Computed values

AlNi₂Si (space group P2₁) by DFT (r2SCAN) -> avg. Im ε_inter for λ from 800 to 2500 nm 18
BaCo(AsO4)2 (space group R-3) by r²SCAN+U -> electron effective mass 12.00 mₑ
Ag₄MgSn (space group C2/m) by DFT (r2SCAN) -> ħω_p (intraband, unscreened) 6.55 eV, lowest bare plasma energy over all polarisations 6.16 eV, ħω of the lowest plasmon 8.76 eV, −ε′/ε″ (633 nm) 1.2, αs (opaque sample) 23 %, T_vis of a 10 nm film 24 %
Al₂Ca₄O₁₁Si₂ (space group C2) by DFT (r2SCAN) -> compression modulus 153 GPa
AgAu₄Sc (space group C2/m) by DFT (r2SCAN) -> number of electrons in occupied 3d states per Sc atom 1.9, mean energy of the filled scandium 3d states measured from the Fermi level -2.87 eV, number of electrons in occupied 4d states per Ag atom 9.8, mean energy of the filled silver 4d states measured from the Fermi level -4.60 eV, number of electrons in occupied 5d states per Au atom 9.7, mean energy of the filled gold 5d states measured from the Fermi level -4.59 eV
Br₈H₂RbU (space group P1̄) by hybrid DFT (HSE06) -> calculated smallest valence-to-conduction band separation at the same k-point 2.81 eV
triple perovskite Ba₃LiO₉Os₂ by DFT (r2SCAN) -> ratio of absorption cross-section to particle volume for a small sphere suspended in water at wavelengths of 400 to 700 nm 9.1 μm²/μm³, ratio of absorption cross-section to particle volume for a small sphere suspended in water at wavelengths of 700 to 1350 nm 3.6 μm²/μm³
CeN₂NpTe (space group I4mm) by DFT (r2SCAN) -> shortest Np–N bond length 2.24 Å, shortest Ce–N bond length 2.30 Å, shortest Ce–Te bond length 3.48 Å
Ba₂SSb₂Sc₂ (space group I4/mmm) by r²SCAN+rVV10 -> CIELAB lightness 64, CIE a* 3, b* value -2, C* value in CIELAB color space 3
NaCeBr4 (space group C2/m) by r²SCAN+rVV10 -> calculated energy band gap 1.0 eV
Al₄Ge₂Sr₃ (space group P6̄2m) by DFT (r2SCAN) -> ratio of absorption cross-section to particle volume for a small sphere suspended in water at wavelengths of 400 to 700 nm 15 μm²/μm³, ratio of absorption cross-section to particle volume for a small sphere suspended in water at wavelengths of 700 to 1350 nm 4.6 μm²/μm³
TiTaF (space group Cm) by r²SCAN+rVV10 -> E_form -1.6 eV/atom
MgPd₈Sn₂ (space group Immm) by DFT (r2SCAN) -> worst-axis ρ0λ 17.1 ×10⁻¹⁶ Ω m²
As₅Cs₂Ga₃O₁₈ (space group C2/c) by DFT (r2SCAN) -> principal component of the electric field gradient at the cesium site -11.3 ×10²¹ V/m², η of the EFG at Cs 0.35, magnitude of e²qQ/h at the Cs site 0.940 MHz, max. NQR freq. (Cs) 0.199 MHz
Ce₂Ni₃Si₄Zn (space group P4̄m2) by DFT (r2SCAN) -> mean atoms-in-molecules (AIM) basin volume for Ce 18.8 Å3, mean atoms-in-molecules (AIM) basin volume for Ni 14.5 Å3, mean atoms-in-molecules (AIM) basin volume for Zn 13.7 Å3, mean atoms-in-molecules (AIM) basin volume for Si 15.7 Å3
La2MgRh4As3 (space group P-4m2) by DFT (r2SCAN) -> shortest Rh–As bond length 2.43 Å, shortest Mg–Rh bond length 2.61 Å, shortest La–Rh bond length 3.15 Å